Computed values

formula & case & theory & remark & lower limit of log10 of the uptake rate on Mo(110) over that on Si3N4 (250 °C) & lower limit of log10 of the uptake rate on Mo(110) over that on Si3N4 (400 °C) & lower limit of log10 of the uptake rate on Mo(110) over that on Si3N4 (550 °C) & upper limit of log10 of the uptake rate on Mo(110) over that on Si3N4 (250 °C) & upper limit of log10 of the uptake rate on Mo(110) over that on Si3N4 (400 °C) & upper limit of log10 of the uptake rate on Mo(110) over that on Si3N4 (550 °C) \\
\hline
adsorbate-free Mo(110) against non-crystalline Si$_3$N$_4$ with 4.3 NH$_2$ and 4.3 NH per square nanometre & initial uptake of MoCl5 after the inhibitor acetylacetone (enol) (100 Pa; a full layer wherever it stays), precursor at 10 Pa & transition-state theory on rev-vdW-DF2//r2SCAN+rVV10 (no better than guessing on published processes) & this method missed its lab check on sticking probabilities; first steps on ideal surfaces, not a film's selectivity; one patch of a glass that a learned potential made; the limits are for a further step that takes 1 s or no time; the slab has a lower form; this approach missed its lab check on selectivity; uptake on Mo(110) is rough; uptake on Si3N4 may be too high & -7.9 & -9.7 & -11.3 & 0.0 & -3.2 & -2.5 \\